Relaxed structures from a DFT study of a Ge vacancy near the interface of SiO2 on Si0.75Ge0.25(110) strained to Si

They can include metastable forms and reference structures, such as a clean host or a free molecule. Learned potentials proposed many of the starting structures, and made any amorphous part.

A periodic cell (Ge47H12O146Si256, charge -2), relaxed in HSE06:
461
Lattice="10.8886 11.5491 0 -10.8886 11.5491 0 -0.1192 0.8476 31.2664" pbc="T T T"
Si 1.498 4.096 0.571
Si -2.941 6.085 0.644
Si 1.492 15.646 0.571
Si 2.848 6.04 0.736
Si 1.455 7.903 0.678
Si -9.409 11.87 0.673
Si 1.48 11.875 0.662
Si -2.979 13.722 0.685
Si 7.921 13.719 0.669
Si -2.952 17.634 0.675
Si 2.843 17.594 0.696
Si 1.441 19.452 0.686
Si -8.182 9.881 0.753
Si -2.843 9.946 0.819
Si 2.712 9.886 0.755
Si 8.041 9.939 0.841
Si -8.004 13.752 0.813
Si 2.886 13.755 0.807
Si -4.199 8.04 0.856
Si 6.679 8.039 0.892
Si -4.286 11.775 0.876
Si 6.61 11.777 0.885
Si -4.234 15.691 0.895
Si 6.667 15.691 0.861
Si -0.026 0.298 2.543
Si -1.408 2.206 2.484
Si 0.003 4.126 2.468
Si -1.412 6.027 2.473
Si -0.024 11.863 2.536
Si -1.422 13.762 2.505
Si -0.008 15.678 2.48
Si -1.429 17.575 2.508
Ge -0.003 7.955 2.584
Si -1.369 9.931 2.629
Ge -0.015 19.5 2.601
Si -6.923 9.906 2.734
Si 3.962 9.91 2.743
Si 4.004 17.599 2.732
Si -1.384 21.471 2.658
Si 3.99 6.048 2.794
Ge -5.515 7.997 2.811
Si -5.566 11.8 2.807
Si 5.324 11.799 2.812
Si -6.866 13.73 2.826
Si 4.028 13.734 2.818
Ge 5.385 15.678 2.835
Ge 5.362 7.994 2.852
Ge -5.513 15.679 2.876
Si 1.265 4.167 4.5
Si -2.702 6.046 4.501
Si 8.139 13.739 4.482
Si -2.764 13.761 4.512
Si 1.25 15.717 4.517
Si -2.724 17.596 4.541
Si 1.28 7.941 4.625
Ge -2.723 9.915 4.612
Ge 8.147 9.891 4.646
Si -9.693 11.808 4.583
Si -4.126 11.846 4.635
Si 1.201 11.83 4.576
Si 6.763 11.838 4.64
Si 2.641 17.599 4.623
Si 1.264 19.491 4.645
Si 2.647 6.046 4.71
Si -4.076 7.948 4.681
Si 6.776 7.935 4.747
Ge -8.272 9.899 4.672
Ge 2.615 9.91 4.683
Ge -8.311 13.743 4.68
Ge 2.583 13.756 4.671
Si -4.075 15.692 4.738
Si 6.846 15.682 4.675
Ge -1.435 2.167 6.485
Ge -0.032 4.147 6.495
Si -1.399 6.09 6.46
Si -0.041 7.986 6.549
Si -0.078 11.814 6.544
Ge -1.484 13.74 6.542
Ge -0.062 15.711 6.526
Si -1.452 17.641 6.523
Si 4.07 17.594 6.512
Si -5.464 7.973 6.58
Si -6.815 9.9 6.582
Si -1.388 9.891 6.583
Si 4.063 9.894 6.603
Si -5.448 11.814 6.577
Si 5.44 11.802 6.582
Si 10.801 11.764 6.55
Ge -6.833 13.763 6.62
Ge 4.064 13.758 6.606
Si -5.468 15.723 6.64
Si 5.459 15.696 6.567
Si -0.07 19.522 6.584
Si -1.45 21.408 6.649
Si 3.99 6.042 6.696
Si 5.378 7.943 6.657
Ge -2.757 6.063 8.425
Si 1.334 4.142 8.46
Si -4.136 8.007 8.523
Si 1.331 7.968 8.455
Si -8.162 9.875 8.512
Si -2.742 9.902 8.498
Si 2.721 9.858 8.531
Ge -9.547 11.826 8.478
Si -4.099 11.814 8.495
Ge 1.342 11.81 8.481
Si 6.787 11.812 8.501
Si 8.125 13.734 8.471
Si -2.854 13.795 8.531
Si 2.687 13.773 8.543
Si 1.322 15.661 8.493
Si 6.778 15.651 8.492
Ge -2.853 17.609 8.48
Ge 2.706 17.604 8.48
Si 1.324 19.549 8.487
Si 8.036 9.825 8.57
Si -8.202 13.788 8.558
Si -4.271 15.699 8.646
Si 6.563 7.93 8.697
Ge 2.726 6.056 8.815
Si -1.382 2.199 10.382
Si 0.032 4.076 10.394
Ge -1.293 6.066 10.372
Si 0.055 8.042 10.412
Si -1.363 9.897 10.405
Ge -5.48 11.81 10.439
Si -0.043 11.829 10.436
Ge 5.409 11.819 10.446
Si -1.41 13.741 10.394
Si -0.029 15.644 10.414
Ge -1.372 17.617 10.415
Si 4.085 17.639 10.425
Si 0.002 19.569 10.436
Si -1.392 21.448 10.414
Si -0.045 23.363 10.432
Si -5.451 7.987 10.475
Si -6.846 9.858 10.466
Si 4.048 9.867 10.49
Si -6.845 13.758 10.468
Si 4.014 13.754 10.464
Ge 5.42 15.675 10.453
Ge -5.734 15.87 10.625
Si 5.15 7.818 10.694
Si 3.335 6.116 11.453
Si 1.611 4.29 12.137
Si 1.579 7.862 12.207
Ge -2.712 6.058 12.349
Si -9.531 11.815 12.338
Si 1.35 11.812 12.349
Si 8.16 13.75 12.3
Si -2.755 13.751 12.314
Si 1.324 15.656 12.342
Ge 2.68 17.623 12.343
Si -4.114 7.99 12.418
Si 6.717 8.01 12.447
Si -8.173 9.908 12.406
Ge -2.703 9.903 12.374
Si 2.704 9.911 12.399
Ge 8.159 9.895 12.384
Si -4.094 11.833 12.387
Si 6.798 11.848 12.393
Si -8.205 13.75 12.355
Si 2.682 13.742 12.386
Si -4.128 15.625 12.39
Si 6.812 15.653 12.389
Ge -2.79 17.603 12.394
Si 1.314 19.58 12.396
Ge 4.096 6.081 13.983
Si 0.207 4.232 14.112
Ge -1.24 2.292 14.155
Si -1.256 6.072 14.23
Si 0.149 7.933 14.176
Ge -1.354 13.767 14.235
Si -1.293 9.809 14.302
Si -5.451 11.837 14.299
Ge 0.035 11.789 14.333
Si 5.438 11.827 14.304
Si -6.802 13.739 14.254
Si 4.081 13.726 14.279
Si 5.449 15.627 14.297
Si -5.45 15.656 14.308
Si 0.015 15.711 14.283
Si -1.355 17.622 14.291
Ge 4.124 17.621 14.312
Si -0.019 19.535 14.339
Ge 0.038 23.337 14.319
Si -5.434 8.039 14.372
Si 5.439 8.01 14.408
Si -6.829 9.925 14.365
Si 4.062 9.914 14.357
Si -1.389 21.424 14.361
Si 1.531 4.133 16.062
Si 2.841 6.046 16.061
Ge -2.733 6.066 16.121
Si 1.479 15.652 16.128
Si -2.731 9.885 16.192
Si 8.101 9.917 16.245
Si -4.073 11.803 16.202
Si 6.817 11.858 16.205
Si -8.071 13.73 16.21
Si 2.806 13.727 16.235
Ge 8.288 13.779 16.176
Si -4.131 15.643 16.231
Si 6.807 15.656 16.2
Ge -2.798 17.613 16.188
Si 2.749 17.588 16.247
Ge 1.375 7.95 16.26
Si -8.153 9.93 16.346
Si 2.742 9.928 16.338
Si -9.495 11.863 16.295
Si 1.389 11.853 16.312
Ge -2.669 13.751 16.252
Ge 1.328 19.528 16.339
Si -4.144 8.017 16.353
Si 6.71 8.033 16.392
Si 0.245 4.208 17.976
Si -1.314 5.947 17.991
Si 0.212 15.752 18.043
Si -1.35 17.493 18.034
Si -1.163 2.345 18.103
Si 4.078 5.993 18.075
Si -1.432 9.973 18.124
Si -1.448 21.541 18.146
Si -0.162 7.978 18.16
Si -5.385 11.787 18.156
Si -0.001 11.826 18.232
Si 5.503 11.808 18.162
Si -6.721 13.727 18.151
Si 4.174 13.745 18.163
Si -1.198 13.884 18.157
Si -5.407 15.663 18.189
Si 5.515 15.664 18.166
Si 4.082 17.526 18.166
Si -0.211 19.533 18.221
Si 0.009 23.375 18.213
Si -5.57 7.945 18.33
Si 5.305 7.952 18.35
Si -6.856 9.983 18.342
Si 4.03 9.994 18.341
O -2.182 2.769 19.333
O -2.221 5.513 19.308
H -7.628 13.689 19.337
O 1.068 4.316 19.423
O 3.099 5.97 19.404
H 3.275 13.756 19.355
O -2.216 14.311 19.386
O -2.244 17.056 19.357
O -2.321 10.11 19.518
O -4.423 11.718 19.497
O 6.46 11.728 19.506
O 6.454 15.662 19.53
O 1.072 15.899 19.46
O 3.185 17.475 19.546
O 8.575 10.136 19.551
O -9.997 11.609 19.59
O 0.876 11.602 19.612
O -4.471 15.666 19.558
O -7.724 10.3 19.727
O 3.172 10.335 19.729
O -4.787 7.673 19.781
O 6.076 7.671 19.806
Si -2.858 4.138 19.875
Si -2.898 15.684 19.914
Si 1.95 5.333 20.325
Si 0.34 7.923 20.437
Si -3.428 10.854 20.42
Si 7.451 10.869 20.438
Si 1.955 16.884 20.394
Si -9.085 10.67 20.538
Si 1.804 10.664 20.547
Si 0.323 19.484 20.489
O 1.07 6.548 20.923
O 1.136 9.248 20.933
O 1.089 18.124 20.957
O 1.114 20.821 20.952
H -0.98 7.95 21.098
H -0.977 19.498 21.185
Si -4.756 8.194 21.301
Si 6.12 8.204 21.32
O -4.196 9.709 21.268
O 6.686 9.717 21.28
O -2.577 4.135 21.444
O -2.789 11.887 21.491
O 8.085 11.905 21.507
O -2.628 15.687 21.485
O 2.564 4.535 21.583
O 2.497 16.06 21.664
O -8.921 11.472 21.927
O 1.955 11.451 21.947
O -6.229 8.236 21.992
O 4.649 8.257 22.013
O -3.886 7.221 22.282
O -3.901 18.781 22.309
O -7.82 13.671 22.545
O -5.923 15.512 22.546
O 3.07 13.646 22.578
O 4.943 15.506 22.557
Si 3.347 15.229 22.722
Si -7.524 15.251 22.681
Si -2.156 4.6 22.906
Si -2.175 16.143 22.94
O -1.694 6.158 22.999
Si -3.182 12.367 22.981
Si 7.704 12.378 22.999
O -4.278 13.544 22.997
O 6.609 13.556 23.016
O -1.717 17.702 23.03
Si -8.812 12.539 23.128
Si 2.067 12.519 23.15
O -0.932 3.712 23.446
O -0.936 15.257 23.45
Si -2.777 7.268 23.477
Si -2.793 18.822 23.504
O 0.7 1.686 23.631
Si -6.422 8.349 23.593
Si 4.462 8.357 23.615
O 0.693 13.226 23.644
Si -4.808 14.945 23.583
Si 6.082 14.965 23.582
O -2.451 8.857 23.658
O -2.46 20.41 23.685
O -3.526 4.386 23.766
O -3.865 11.145 23.754
O 7.025 11.156 23.774
O -1.862 12.811 23.771
O 9.031 12.818 23.78
O -3.528 15.908 23.819
O -7.642 9.317 23.964
O 3.229 9.305 23.992
Si -0.683 2.29 24.176
O 2.936 4.074 24.211
O 4.109 6.888 24.216
O -5.042 8.903 24.247
Si -0.693 13.832 24.18
O 4.093 18.437 24.203
O 5.836 8.923 24.273
O 2.939 15.599 24.255
Si -3.641 9.705 24.398
Si 7.241 9.716 24.422
O -8.194 11.802 24.438
O 2.676 11.787 24.467
H 0.416 9.187 24.805
H 0.427 20.754 24.773
O 0.822 21.623 24.816
O 0.81 10.056 24.864
O -3.051 6.841 25.038
Si -8.472 10.291 24.952
Si 2.406 10.277 24.987
O -5.571 14.803 25.015
O 5.349 14.844 25.031
O -3.065 18.397 25.067
Si -7.017 15.347 25.514
Si 3.898 15.358 25.544
Si 3.592 6.699 25.742
Si 3.592 18.262 25.736
O -0.777 2.544 25.783
O -0.797 14.088 25.786
O 1.99 6.957 25.853
O 1.99 18.519 25.862
O -3.276 9.938 25.953
O 7.606 9.952 25.977
O -0.608 7.151 26.141
O -0.61 18.7 26.155
O -1.833 4.883 26.344
O 3.986 5.226 26.274
Si -2.089 6.476 26.29
O 3.994 16.797 26.287
Si -2.092 18.029 26.312
O -1.837 16.435 26.359
O -7.99 10.048 26.486
O 2.904 10.037 26.515
H -4.22 12.26 26.465
H 6.616 12.252 26.494
O -7.672 14.245 26.48
O 3.27 14.249 26.518
O 4.349 7.825 26.602
O -6.528 7.85 26.572
Si 0.798 7.049 26.94
Si -1.426 3.446 26.963
Si -4.101 10.897 26.98
Si 6.77 10.893 27.011
Si -1.431 14.994 26.97
Si 0.799 18.601 26.951
O 5.34 10.22 27.237
O -5.55 10.259 27.188
Si -6.803 9.28 27.276
Si 4.078 9.253 27.31
O -2.776 7.04 27.635
O -2.75 14.361 27.675
O 8.14 14.356 27.657
O -2.767 18.594 27.664
O -9.506 12.87 27.828
O 1.393 12.873 27.82
O 0.878 5.793 27.921
O 1.003 8.334 27.881
Si -8.234 13.853 27.933
O 0.886 17.34 27.926
O 0.998 19.883 27.896
Si 2.666 13.852 27.951
O -0.396 3.609 28.201
O -0.39 15.153 28.199
O -3.379 10.904 28.421
O 7.502 10.92 28.447
O -0.999 12.043 28.581
O 9.881 12.049 28.605
O 2.188 3.659 28.69
O -1.191 9.449 28.744
O 2.189 15.205 28.704
O -1.201 21.004 28.747
Si 0.805 4.48 28.831
O -7.028 8.891 28.833
O -7.118 13.081 28.813
O 3.762 13.067 28.844
Si 0.804 16.026 28.835
O -3.504 4.962 28.937
O 3.845 8.864 28.867
Si -3.479 6.559 29.004
Si -10.332 12.138 29.003
Si 0.562 12.136 28.99
Si -3.427 14.924 29.039
Si 7.461 14.916 29.021
O -3.5 16.518 28.958
Si -3.473 18.114 29.032
O -4.99 7.139 29.089
Si 0.373 9.2 29.074
O 1.132 10.628 29.14
Si -1.945 10.834 29.11
Si 8.937 10.837 29.131
O -4.951 14.423 29.123
O 5.938 14.411 29.112
O -4.983 18.696 29.12
Si 0.361 20.751 29.083
O 1.124 22.177 29.151
Si -6.137 7.995 29.855
Si 4.752 7.987 29.893
Si -6.096 13.639 29.933
Si 4.8 13.637 29.943
O -2.597 6.996 30.301
O 8.307 14.483 30.342
O -2.596 18.546 30.334
O 0.57 4.858 30.381
O -10.205 12.885 30.43
O 0.681 12.881 30.42
O -2.583 14.491 30.361
O 0.559 16.402 30.385
O 0.51 8.52 30.526
O 0.486 20.076 30.539
O 3.777 6.99 30.714
O -2.067 10.926 30.708
O 8.822 10.91 30.731
O 3.754 18.555 30.662
O -5.388 12.476 30.8
O 5.508 12.477 30.81
O -5.382 9.001 30.861
O 5.498 9.005 30.895
H -7.355 10.748 30.88
H 3.542 10.765 30.885
O -6.932 14.597 30.926
O 3.972 14.608 30.933
H -5.328 16.572 31.045
H 5.578 16.574 31.006

A periodic cell (Ge47H12O146Si256, charge -3, net moment 1 μB), relaxed in HSE06:
461
Lattice="10.8886 11.5491 0 -10.8886 11.5491 0 -0.1192 0.8476 31.2664" pbc="T T T"
Si 1.505 4.097 0.569
Si 1.506 15.643 0.574
Si 2.864 6.038 0.7
Si -2.926 6.083 0.652
Si 1.464 7.898 0.683
Si -9.398 11.871 0.669
Si 1.496 11.868 0.664
Si -2.957 13.72 0.673
Si 7.933 13.715 0.671
Si -2.929 17.629 0.663
Si 2.857 17.59 0.7
Si 1.459 19.451 0.688
Si -8.166 9.882 0.751
Si -2.829 9.944 0.825
Si 2.728 9.878 0.754
Si 8.055 9.936 0.836
Si -7.994 13.754 0.809
Si 2.899 13.751 0.81
Si -4.185 8.038 0.862
Si 6.699 8.032 0.883
Si -4.268 11.776 0.877
Si 6.622 11.773 0.884
Si -4.213 15.687 0.879
Si 6.682 15.688 0.866
Si -0.009 0.299 2.54
Si -1.397 2.203 2.486
Si 0.014 4.121 2.473
Si -1.397 6.024 2.48
Si -0.004 11.854 2.535
Si -1.399 13.753 2.49
Si 0.01 15.673 2.478
Si -1.407 17.572 2.496
Ge 0.014 7.951 2.596
Si -1.355 9.925 2.633
Ge 0.002 19.499 2.599
Si -1.366 21.472 2.65
Si 4.012 6.044 2.743
Si -6.905 9.907 2.732
Si 3.985 9.899 2.739
Si 4.021 17.595 2.733
Ge -5.501 7.996 2.815
Ge 5.388 7.986 2.841
Si -5.55 11.802 2.805
Si 5.34 11.793 2.813
Si -6.853 13.731 2.82
Si 4.045 13.728 2.818
Ge 5.4 15.673 2.84
Ge -5.493 15.676 2.855
Si 1.277 4.164 4.502
Si -2.686 6.043 4.511
Si 8.156 13.736 4.491
Si -2.738 13.752 4.494
Si 1.272 15.711 4.514
Si -2.702 17.591 4.526
Si 2.672 6.038 4.647
Si 1.298 7.93 4.636
Ge -2.707 9.912 4.618
Ge 8.169 9.891 4.638
Si -9.673 11.813 4.579
Si -4.11 11.843 4.634
Si 1.233 11.81 4.568
Si 6.779 11.834 4.644
Si 2.658 17.596 4.622
Si 1.286 19.492 4.641
Si -4.061 7.945 4.687
Si 6.802 7.934 4.735
Ge -8.255 9.902 4.669
Ge 2.644 9.893 4.682
Ge -8.291 13.746 4.68
Ge 2.601 13.747 4.671
Si -4.048 15.681 4.711
Si 6.861 15.678 4.682
Si -0.065 0.222 6.547
Ge -1.414 2.175 6.496
Ge 0.004 4.152 6.525
Si -1.378 6.085 6.469
Si -0.044 11.791 6.531
Ge -1.437 13.713 6.51
Ge -0.043 15.704 6.516
Si -1.427 17.639 6.508
Si 4.083 17.591 6.515
Si 4.002 6.028 6.608
Si 5.402 7.923 6.636
Si -5.455 7.973 6.583
Si -0.013 7.975 6.579
Si -6.801 9.903 6.583
Si -1.367 9.877 6.588
Si 4.084 9.875 6.61
Si -5.433 11.816 6.577
Si 5.455 11.79 6.588
Ge 4.079 13.748 6.61
Ge -6.812 13.772 6.621
Si -5.431 15.722 6.609
Si 5.469 15.69 6.571
Si -0.05 19.523 6.573
Si -1.423 21.415 6.639
Ge -2.75 6.058 8.429
Ge -2.839 17.597 8.448
Si 1.42 4.213 8.468
Si 1.396 7.903 8.465
Si -4.127 8.004 8.527
Si 2.728 9.833 8.537
Si 8.051 9.809 8.547
Si -8.155 9.884 8.511
Si -2.732 9.898 8.501
Ge -9.528 11.845 8.48
Si -4.086 11.813 8.498
Ge 1.359 11.793 8.481
Si 6.798 11.796 8.512
Si 8.135 13.727 8.482
Si -2.8 13.767 8.484
Si 2.694 13.763 8.543
Si 6.787 15.644 8.498
Si 1.332 15.655 8.49
Ge 2.71 17.604 8.479
Si 1.333 19.555 8.484
Si -8.182 13.813 8.565
Si -4.2 15.643 8.599
Si 6.575 7.919 8.688
Ge 2.946 6.068 8.806
Si -1.355 2.222 10.386
Si 0.067 4.111 10.385
Ge -1.295 6.071 10.384
Si 0.076 8.027 10.414
Si -1.346 9.886 10.407
Si -0.037 11.828 10.435
Ge 5.387 11.758 10.446
Ge -5.495 11.854 10.433
Si -1.406 13.738 10.388
Si -6.788 13.863 10.447
Si -0.028 15.645 10.408
Ge -1.375 17.618 10.4
Si 4.089 17.636 10.424
Si 0.002 19.571 10.429
Si -1.395 21.45 10.408
Si -0.042 23.369 10.429
Si -5.455 7.993 10.474
Si 4.061 9.757 10.489
Si -6.837 9.877 10.463
Si 4.02 13.725 10.464
Ge 5.415 15.66 10.454
Ge -5.703 16.036 10.472
Si 5.08 7.623 10.62
Si 3.029 6.222 11.986
Si 1.525 4.294 12.24
Si 1.353 11.809 12.349
Si -9.517 11.855 12.326
Si 8.154 13.745 12.293
Si -8.179 13.8 12.332
Si -2.77 13.772 12.306
Si -4.161 15.636 12.306
Si 1.322 15.661 12.337
Ge 2.675 17.631 12.338
Ge -2.727 6.059 12.357
Si 1.42 7.947 12.362
Si -4.123 7.997 12.419
Si 6.661 7.968 12.38
Si -8.176 9.93 12.398
Ge -2.712 9.911 12.369
Si 2.704 9.906 12.401
Ge 8.123 9.861 12.365
Si -4.099 11.847 12.376
Si 6.791 11.836 12.382
Si 2.678 13.744 12.382
Si 6.805 15.648 12.392
Ge -2.798 17.594 12.381
Si 1.313 19.595 12.389
Ge -1.29 2.273 14.184
Si 0.126 4.213 14.175
Ge 4.071 6.093 14.188
Ge -1.363 13.773 14.224
Si -1.31 6.074 14.269
Si 0.03 7.98 14.286
Si -1.366 9.854 14.345
Ge 0.025 11.793 14.333
Si 5.433 11.83 14.302
Si -5.46 11.85 14.294
Si 4.072 13.726 14.279
Si -6.815 13.753 14.253
Si 5.438 15.628 14.3
Si -5.453 15.66 14.265
Si 0.009 15.715 14.279
Si -1.361 17.626 14.276
Ge 4.115 17.626 14.31
Si -0.027 19.539 14.329
Si -1.404 21.422 14.339
Ge 0.029 23.34 14.305
Si -5.449 8.049 14.371
Si 5.441 8.026 14.39
Si -6.839 9.939 14.362
Si 4.051 9.919 14.362
Si 1.487 4.125 16.098
Si 1.471 15.657 16.126
Si 2.773 6.05 16.191
Ge -2.778 6.069 16.155
Si -2.788 9.916 16.226
Si 8.095 9.92 16.237
Si -4.113 11.835 16.22
Si 6.794 11.852 16.216
Si -8.09 13.736 16.21
Si 2.793 13.728 16.234
Ge -2.682 13.765 16.243
Ge 8.254 13.771 16.204
Si -4.15 15.657 16.208
Si 6.775 15.652 16.219
Ge -2.804 17.619 16.177
Si 2.741 17.594 16.245
Ge 1.33 7.973 16.318
Si -8.167 9.938 16.344
Si 2.729 9.931 16.348
Si -9.514 11.867 16.293
Si 1.376 11.854 16.313
Ge 1.318 19.534 16.332
Si -4.176 8.028 16.363
Si 6.702 8.037 16.381
Si 0.216 4.212 18.013
Si -1.348 5.949 18.018
Si 0.204 15.756 18.04
Si -1.36 17.496 18.026
Si -1.19 2.345 18.128
Si 4.056 5.995 18.148
Si -1.465 9.987 18.14
Si -1.208 13.889 18.147
Si -1.46 21.543 18.14
Si -0.209 7.988 18.205
Si -5.421 11.806 18.172
Si -0.016 11.828 18.229
Si 5.482 11.806 18.17
Si -6.753 13.744 18.159
Si 4.147 13.74 18.17
Si -5.421 15.669 18.179
Si 5.482 15.662 18.182
Si 4.062 17.534 18.173
Si -0.22 19.536 18.216
Si -0.007 23.38 18.216
Si -5.593 7.955 18.337
Si 5.298 7.956 18.348
Si -6.879 9.99 18.345
Si 4.016 9.992 18.348
O -2.25 5.508 19.336
H -7.663 13.731 19.343
O 1.062 4.346 19.445
H 3.242 13.74 19.358
O -2.217 14.31 19.388
O 8.672 14.309 19.358
O -2.251 17.056 19.354
O 3.138 5.966 19.521
O -2.343 10.135 19.54
O 8.558 10.139 19.545
O -4.457 11.733 19.515
O 6.44 11.732 19.516
O -4.475 15.659 19.543
O 6.422 15.658 19.548
O 1.055 15.902 19.467
O -10.017 11.613 19.598
O 0.859 11.604 19.612
O 3.158 17.492 19.551
O -7.747 10.297 19.733
O 3.151 10.323 19.735
O -4.798 7.689 19.785
O 6.087 7.683 19.799
Si -2.892 4.13 19.893
Si -2.905 15.683 19.905
Si 1.933 5.343 20.377
Si -3.456 10.873 20.434
Si 7.44 10.873 20.437
Si 1.934 16.892 20.399
Si 0.308 7.935 20.476
Si -9.106 10.67 20.543
Si 1.787 10.668 20.548
Si 0.302 19.488 20.485
O 1.048 6.563 20.957
O 1.112 9.261 20.955
O 1.062 18.127 20.965
O 1.088 20.825 20.961
H -0.998 7.966 21.164
H -1.004 19.503 21.173
Si -4.769 8.205 21.305
Si 6.121 8.207 21.315
O -4.218 9.723 21.284
O 6.681 9.722 21.288
O -2.611 4.127 21.464
O -2.815 11.906 21.503
O 8.08 11.908 21.505
O -2.644 15.687 21.479
O 2.503 4.525 21.644
O 2.488 16.073 21.67
O -8.933 11.472 21.932
O 1.952 11.464 21.942
O -6.241 8.238 21.999
O 4.65 8.252 22.009
O -3.896 7.23 22.287
O -3.899 18.782 22.302
O -7.82 13.664 22.575
O 3.064 13.659 22.58
O -5.947 15.522 22.563
O 4.937 15.516 22.563
Si -7.545 15.248 22.713
Si 3.34 15.242 22.726
Si -2.172 4.6 22.917
Si -2.183 16.148 22.929
O -1.709 6.157 23.001
Si -3.199 12.379 22.995
Si 7.696 12.381 22.996
O -4.293 13.557 23.015
O 6.599 13.558 23.013
O -1.714 17.704 23.015
Si -8.822 12.532 23.139
Si 2.061 12.528 23.145
O -0.94 3.715 23.447
O -0.949 15.258 23.443
Si -2.784 7.275 23.479
Si -2.786 18.825 23.492
O 0.69 1.685 23.633
Si -6.427 8.349 23.6
Si 4.466 8.356 23.61
O 0.684 13.231 23.634
Si -4.819 14.963 23.592
Si 6.074 14.964 23.586
O -2.459 8.865 23.66
O -2.455 20.415 23.669
O -3.534 4.383 23.788
O -3.877 11.155 23.768
O 7.02 11.158 23.772
O -1.873 12.816 23.781
O 9.02 12.823 23.78
O -3.538 15.927 23.812
O -7.653 9.308 23.974
O 3.239 9.313 23.986
Si -0.692 2.292 24.177
O 2.927 4.068 24.246
O 4.107 6.89 24.215
Si -0.699 13.837 24.177
O 4.101 18.433 24.21
O -5.05 8.91 24.253
O 5.843 8.917 24.265
O 2.933 15.608 24.261
Si -3.649 9.711 24.403
Si 7.246 9.716 24.412
O -8.213 11.791 24.45
O 2.668 11.793 24.46
H 0.42 9.181 24.812
O 0.812 10.053 24.844
H 0.416 20.737 24.812
O 0.812 21.606 24.836
O -3.049 6.85 25.043
Si -8.482 10.28 24.966
Si 2.405 10.281 24.977
O -5.565 14.825 25.032
O 5.339 14.832 25.033
O -3.05 18.403 25.056
Si -7.012 15.357 25.54
Si 3.893 15.356 25.548
Si 3.597 6.711 25.745
Si 3.602 18.259 25.744
O -0.779 2.545 25.783
O -0.786 14.094 25.783
O 1.995 6.969 25.857
O 2 18.514 25.866
O -3.277 9.94 25.957
O 7.619 9.947 25.964
O -0.602 7.154 26.143
O -0.597 18.703 26.147
O -1.828 4.886 26.343
O 3.99 5.241 26.29
Si -2.084 6.48 26.293
O -1.824 16.438 26.349
O 4.002 16.793 26.293
Si -2.08 18.032 26.302
O -7.99 10.04 26.496
O 2.897 10.043 26.507
H -4.219 12.262 26.472
H 6.672 12.265 26.488
O -7.652 14.248 26.505
O 3.262 14.247 26.518
O -6.52 7.848 26.578
O 4.359 7.845 26.589
Si 0.804 7.049 26.946
Si -1.424 3.448 26.964
Si -4.1 10.899 26.987
Si 6.79 10.899 26.996
Si -1.424 14.998 26.966
Si 0.807 18.597 26.952
O -5.55 10.261 27.192
O 5.339 10.258 27.187
Si -6.799 9.277 27.284
Si 4.089 9.277 27.292
O -2.766 7.042 27.64
O -2.747 14.362 27.659
O 8.142 14.358 27.656
O -2.755 18.595 27.652
O -9.5 12.868 27.827
O 1.396 12.869 27.822
O 0.888 5.783 27.913
O 1.008 8.327 27.894
Si -8.229 13.849 27.95
O 0.888 17.334 27.924
O 1.008 19.877 27.898
Si 2.668 13.848 27.955
O -0.392 3.607 28.2
O -0.389 15.154 28.2
O -3.375 10.905 28.425
O 7.507 10.898 28.439
O -0.995 12.043 28.583
O 9.886 12.04 28.592
O 2.189 3.653 28.704
O -1.189 9.45 28.738
O 2.192 15.203 28.706
O -1.191 20.995 28.745
Si 0.806 4.477 28.835
O -7.019 8.888 28.84
O -7.117 13.07 28.829
O 3.77 13.066 28.842
Si 0.807 16.023 28.839
O -3.497 4.962 28.934
O 3.876 8.897 28.85
O -3.499 16.517 28.935
Si -3.468 6.559 29.01
Si -10.329 12.133 29
Si 0.566 12.133 28.994
Si -3.425 14.922 29.026
Si 7.466 14.917 29.024
Si -3.464 18.112 29.019
O -4.979 7.141 29.089
Si 0.373 9.198 29.081
O 1.135 10.624 29.139
Si -1.941 10.833 29.113
Si 8.944 10.828 29.125
O -4.948 14.417 29.108
O 5.943 14.411 29.108
O -4.971 18.702 29.095
Si 0.371 20.746 29.086
O 1.131 22.174 29.146
Si -6.125 7.992 29.862
Si 4.765 7.994 29.871
Si -6.084 13.637 29.937
Si 4.808 13.635 29.944
O -2.585 6.993 30.304
O -2.576 14.487 30.342
O 8.314 14.481 30.34
O -2.583 18.54 30.317
O 0.566 4.859 30.381
O -10.205 12.879 30.427
O 0.691 12.878 30.422
O 0.567 16.402 30.387
O 0.502 8.525 30.535
O 0.501 20.073 30.54
O 3.766 6.992 30.655
O -2.056 10.921 30.71
O 8.832 10.913 30.722
O 3.768 18.549 30.663
O -5.369 12.477 30.799
O 5.52 12.475 30.807
O -5.368 8.999 30.865
O 5.511 8.992 30.889
H -7.342 10.751 30.875
H 3.55 10.754 30.878
O -6.915 14.603 30.925
O 3.981 14.607 30.929
H -5.296 16.573 31.018
H 5.594 16.573 31.01
